crystal & system & method & shortest W–F bond length [Å] & maximum W–F bond length [Å] & shortest W–O(hydroxide) distance [Å] & maximum W–OH bond distance [Å] \\
\hline
aqueous [WF2(OH)4]²⁻ & octahedral, triplet & B3LYP-D4/C-PCM with no outer waters & 2.041 & 2.080 & 1.996 & 2.080 \\